DFT results

Measurements on ZrN (Fm-3m) find a work function of 3.9 eV. DFT-LDA predicts that the (001) surface plane of rock salt ZrN (thickness t = 20.5 Å) has an E_vac − EF of 2.63 eV. r2SCAN+D3(BJ) gives mitrofanovite Pt3Te4 (space group R-3m) a N(E) within ~0.4 eV of EF of 0.312 states/eV per atom. rev-vdW-DF2 predicts that Hf₂PtS₂Se₄ (space group Cm, monoclinic) has a cell volume per atom of 23.0 Å³ per atom. r2SCAN+D3(BJ) predicts that the point defect S_Se (site 5 of 6) in W₂Se₃Te (space group P1, triclinic) (substitution level 1/12) has an a-axis lattice constant of 3.347 Å, a lattice constant b of 5.787 Å, a length of lattice vector c of 13.82 Å, a ⟨d⟩ from the doped site to its 3 NNs of 2.415 Å and a volumetric strain based on volume per atom of -0.809 %. r2SCAN+D3(BJ)-ATM predicts that the (010) surface plane of Ca₂ZrO₄ (space group Pbam, orthorhombic) (thickness t = 9.8 Å) has a surface energy per unit area of 1.42 J m-2. GAM predicts that the (112̄0) surface plane of CrTiSiN (space group R3m, rhombohedral) (thickness t = 8.7 Å) has an E_vac − EF of 3.61 eV. vdW-DF-C09 predicts that the (101) surface plane of CrRh₂ (space group I4/mmm, tetragonal) (thickness t = 12.9 Å) has an E_vac − EF of 4.46 eV. GGA-PBEsol gives a sheet of SiS a valence band maximum below the vacuum level of 4.99 eV. HSE gives the (010) surface of Sr2ZrSnO6 (space group P21/c) (11.5 Å film) a computed lowest direct bandgap of 4.303 eV. GGA-PBEsol gives the (001) surface plane of Cs₃H₂F (space group Immm, orthorhombic) (thickness t = 6.5 Å) a surface energy per unit area of 0.25 J m-2. r²SCAN predicts that Zr₃PdNi₃P₄ (space group Pm, monoclinic) has an a-axis lattice constant of 6.376 Å, a lattice constant b of 3.744 Å, a length of lattice vector c of 7.025 Å, a ρ of 6.740 g/cm^3, an average distance from each atom to its closest neighbor of 2.398 Å and a cell angle beta (conventional cell) of 92.34 deg. N12 gives the point defect Al_Zn (4-fold site) in ThZn₄ (space group I4/mmm, tetragonal) (substitution level 1/20) a N(E) within ~0.4 eV of EF of 0.555 states/eV per atom. r²SCAN gives In₂Al₃P₂As₃ (space group Imm2, orthorhombic) a cell volume per atom of 23.9 Å³ per atom. r²SCAN predicts that the neutral point defect Ga_P (next to 4 Al) in Ga₂Al₃P₃Sb₂ (space group Imm2, orthorhombic) (30 atoms per supercell) has an average outward movement of the atoms coordinating the defect site of 0.070 Å and a displacement d_max of the most displaced host atom of 0.203 Å. r²SCAN gives a (110) film of Rh5Ni (about 8 Å thick ({100} on the underlying cubic axes), with Pd for the outermost Ni) an E_vac − EF of 5.10 eV. r²SCAN predicts that the neutral point defect Fe_Cu in FePtCu (space group Imm2, orthorhombic) (27-atom supercell, referenced to the pure elements) has a formation enthalpy of 0.23 eV. HSE predicts that the (112̄0) surface plane of Sr₂PdAl (space group R3m, rhombohedral) (thickness t = 4.4 Å) has a computed energy gap of 0.00 eV. GGA-PBEsol predicts that the neutral point defect V_Au (site 2 of 5) in TiAu₉ (space group C2/m, monoclinic) (30-atom cell, Au-rich growth conditions) has a formation enthalpy of 0.72 eV. r²SCAN gives the (100) surface plane of CaAuZn₃ (space group I4mm, tetragonal) (thickness t = 4.1 Å) (remark: doubtful) a N(E) within ~0.2 eV of EF of 0.490 states/eV per atom. Experimentally, MgTe (phase not stated) has a band gap of 3.6 eV. DD-r2SCANH predicts that B8 MgTe has a computed width of the largest electronic gap close to EF of 1.877 eV and a computed energy gap between occupied and unoccupied states of 1.877 eV. SevenNet-l3i5 (machine-learned potential) gives the neutral point defect Fe_Pd in Fe₂Pd (space group Fd3̄m, cubic) (24-atom cell, Pd-rich growth conditions) a formation enthalpy of 0.96 eV. BEEF-vdW predicts that the (010) surface plane of V₂Se₃ (space group Cm, monoclinic) (thickness t = 20.6 Å) has a N(E) within ~0.2 eV of EF of 0.466 states/eV per atom, a spin polarisation in the vicinity of the Fermi level of 20.26 % and a largest single-site spin moment (m_max) of 1.090 μ_B. WC gives Y₂Ru₃Co (space group R3̄m, rhombohedral) a N(E) within ~0.4 eV of EF of 1.169 states/eV per atom, a spin polarisation in the vicinity of the Fermi level of -21.95 % and a largest single-site spin moment (m_max) of 0.911 μ_B. r2SCAN+D3(BJ) gives the (010) surface plane of BaAgF₆ (space group C2/m, monoclinic) (thickness t = 11.5 Å) a surface energy per unit area of 0.31 J m-2.